We ran HSE06 on a (010) slab of Ru-Ni compound RuNi5 (Pmmn, #59) (slab thickness = 15.0 Å) and found that its calculated band gap is 0.00 eV.
We ran BLYP on a (111) slab of cubic titanium trialuminide (slab thickness = 11.4 Å) and found that its calculated band gap is 0.00 eV. In experiments on bulk TiAl3 (phase not stated), the band gap is 0 eV (metallic, no gap).
When a slab cut parallel to the (100) plane of Ca-Ru-Sn compound CaRuSn (film thickness ~9 Å, plane indexed on the ordered lattice, Cd replacing the outermost Ca atoms) is calculated with EV93, the calculated band gap is 0.00 eV.
We ran WC on Al2Zr2Sc4SiC (I4/mmm, #139) and found that its calculated band gap is 0.00 eV.
We ran HSE06 on BaSr3In4P4 (barium strontium indium phosphide) (I4mm, #107) and found that its calculated band gap is 0.00 eV.
When monoclinic LaTaO4 (P21/c) is calculated with HSE06, the calculated band gap is 4.97 eV.
We ran HSE06 on Sb2NiCS2 (Cm, #8) and found that its calculated band gap is 0.00 eV.
We ran HSE06 on the Ir-Co-Al compound Ir4CoAl5 (P4/mmm, #123) and found that its calculated band gap is 0.00 eV.
When a (100) slab of PtTe5 (platinum telluride) (Cmmm, #65) (slab thickness = 8.2 Å) is calculated with HSE06, the calculated band gap is 0.00 eV.
We ran LC-ωPBE on ScSb3Se4S2 (Pm, #6) and found that its calculated band gap is 5.21 eV.
We ran HISS on Au8CuGe2 (gold copper germanide) (C2/m, #12) and found that its calculated band gap is 0.00 eV.
We ran r2SCAN-L on Rb4I3BrF4 (Amm2, #38) and found that its calculated band gap is 1.87 eV.